Computed values

At the DFT-r2SCAN level, the asymmetric 38.8° grain boundary (-8 -11 10)/(16 -5 -2) (Σ95) in CsCl-type RuAl shows a radius of the largest interstitial hole, to the nearest nucleus of 2.19 Å. According to r²SCAN+rVV10//rev-vdW-DF2, the OH adlayer on the Si-terminated ZrSi2(021) surface (c < a < b) (simulation cell of 0.92 nm² in the surface plane) (remark: not checked against measurements; the surface itself rearranges; at best metastable in rev-vdW-DF2) has a mean formation energy per adsorbate (13.1 per nm², against H2O(g) and H2(g)) of -1.29 eV. At the transition-state theory on r²SCAN+rVV10 level, a Zn adatom on Ta(110) (remark: this method missed its lab check on barriers) shows a rate per path of hopping in the easiest direction (25 °C) of 8.9e+08 s⁻¹, a rate per path of hopping in the easiest direction (100 °C) of 3.6e+09 s⁻¹, a rate per path of hopping in the easiest direction (250 °C) of 1.7e+10 s⁻¹ and a rate per path of hopping in the easiest direction (400 °C) of 4.1e+10 s⁻¹. At the PBE0-D3(BJ)//ωB97X-D3(BJ) level, the gas-phase dissociative electron attachment e⁻ + GaF2 → GaF + F⁻ (remark: not checked against measurements) shows a thermochemical threshold energy at 0 K of -0.34 eV.